Simulation summary

compound & symmetry & system & method & remark & result \\
\hline
solid Fe(C5H4Br)2 (C5H4Br has SMILES Brc1ccc[cH-]1) & - & molecular crystal, P21, Z = 2 (primitive cell) & PBE0-D4//rev-vdW-DF2 & the same calculation in rev-vdW-DF2 missed its lab check on differences between like compounds & E$_{sub}$ (no ZPE or thermal corrections) 91.5 kJ mol⁻¹; ΔH$_{subl}$ at T = 298 K 87.1 kJ mol⁻¹; D4 term of the sublimation energy excluding zero-point and thermal effects 98.7 kJ mol⁻¹ \\
amorphous In-Ga-Zn-O (In:Ga:Zn = 1:3:6) & - & O atom (bonded to 1 In and 3 Zn at 1.89 to 2.23 Å), undefected host, quenched structure no. 5 & r²SCAN & such values missed their lab check; a learned potential made the glass & NQCC C_Q for ¹⁷O -1.16 MHz; asymmetry parameter η of the electric field gradient tensor 0.82 \\
near-interface C_O plus F in an a-HfO$_2$/a-InGaZnO$_4$ stack & - & distance from interface 1 into the amorphous InGaZnO$_4$: 0.9 Å & r²SCAN & one site in one model; one charge is only metastable; the glass itself may hold the carrier; includes a wider rearrangement of the stack; the same calculation in HSE06 missed its lab check & defect level (+2/+1) above E$_V$ of a-InGaZnO$_4$ 1.95 eV \\
underdense amorphous InGaZnO$_4$ of density 4.75 g/cm³ & - & O atom (of a hydroxyl; neighbours Ga at 1.89 Å (which has 4 O), In at 2.17 Å (5 O); H at 0.977 Å; 0.98 Å from the defect) at interstitial H (charge +1; as a hydroxyl; nearest metals Ga at 2.5 Å, Ga at 2.7 Å, In at 2.8 Å, Ga at 3.3 Å and Ga at 3.9 Å), convolved with a 1 eV broadening function, energies calibrated on the observed peak of ZnO & r²SCAN with a full core hole & such values missed their lab check; a learned potential made the glass; includes a lasting rearrangement of the glass & O K-edge onset energy (σ = 0.25 Mb) 533.33 eV; spectral centroid E$_c$ of the oxygen K-edge absorption in the range 528 to 548 eV 539.51 eV; energy position of peak 1 of 3 in the O K-edge X-ray absorption near-edge structure 536.8 eV; hν at the 2nd of 3 O K-edge absorption maxima 539.0 eV; hν at O K-edge XAS peak 3 of 3 546.6 eV \\
zinc-blende GaAs & F-43m & As on Ga's site next to B on Ga's site, charge +1, spin 1/2, about Cs symmetry, nucleus: As with 1 B at 2.13 Å, 2 Ga at 2.51 Å and 1 As at 2.65 Å, with the most spin & PBEsol on HSE06 geometries & the isotropic part lacks core polarization; in a test radical the isotropic part was over 25% off the all-electron value & isotropic hyperfine coupling to arsenic-75 234 MHz; b(⁷⁵As) (anisotropic hf term, A∥ = a + 2b) 75.5 MHz \\
polar orthorhombic (Pca21) HfO2 with Sc on 12.5% of the cation sites and compensating vacancies on 3.12% of the O sites & - & (001) film at +2% biaxial strain, one quasi-random Hf28Sc4O62 cell, uniform polarization reversal with the polar and spacer layers swapping roles & HSE06 on r²SCAN+rVV10 geometries & - & calculated band gap E$_g$ (at the transition state) 4.7 eV \\
Cl adatom on freestanding 1L-WS$_2$ (2H, biaxial strain ε = +4%) & - & - & r²SCAN+rVV10 & not checked against measurements & binding energy of the free neutral atom to the sheet (positive if bound) 0.84 eV \\
4H-SiC & P6$_3$mc, hexagonal & substitutional Ti impurity at the Si site next to a substitutional Mg impurity at the Si site, kk configuration on Si sites, total magnetic moment 2 μ_B for q = 0 and 1 μ_B for q = -1 & HSE & the spin is unsure; such values missed their lab check & E(q = 0, R$_{eq}$ of q = -1) − E(q = 0, R$_{eq}$ of q = 0) 0.29 eV; HR factor, q = 0, starting at the q = -1 geometry 4.2; effective vibrational energy ħΩ of the charge 0 state along the 0/-1 configuration coordinate 58 meV; E(q = -1, R$_{eq}$ of q = 0) − E(q = -1, R$_{eq}$ of q = -1) 0.31 eV; HR factor, q = -1, starting at the q = 0 geometry 4.2; effective vibrational energy ħΩ of the charge -1 state along the 0/-1 configuration coordinate 64 meV \\